a-HfO2 surface, F surface density 6.7 nm⁻², ligand transfer F* + SiCl4 → Cl* + SiFCl3, which hands Cl to a top Hf atom (originally bonded to 5 F and 1 O), 1.19 nm² slab cell by r²SCAN+rVV10 (remark: one patch of a glass that a learned potential made; the surface is metastable, as it has a lower form) => Bader charge on the reacting Hf atom in the transition state 2.79 e, Bader charge on the reacting F atom in the transition state -0.85 e, Bader charge on the reacting Si atom in the transition state 3.04 e, Bader charge on the reacting Cl atom in the transition state -0.69 e